Calculated properties

SevenNet-l3i5 (machine-learned potential) gives MgZrRuIn (space group No. 216) a mean atomic volume of 19.1 Å3/atom. r2SCAN+rVV10 predicts that Ba2TiSnO6 (space group No. 123) (remark: doubtful) has a hole effective mass (harmonic mean over directions) of 1.154 m_0. DFT (PBEsol) gives ScGaO3 (space group No. 161) a G_VRH of 77.77 GPa, a Hill-averaged Young's modulus of 205.0 GPa, a stiffness matrix element C11 of 329.0 GPa, a stiffness matrix element C12 of 171.7 GPa and a stiffness matrix element C13 of 116.2 GPa. rev-vdW-DF2 predicts that Hf3N2O3 (space group No. 63) ([001] axis strained uniaxially by +1.5%) has a hole effective mass (harmonic mean over directions) of 0.984 m_0.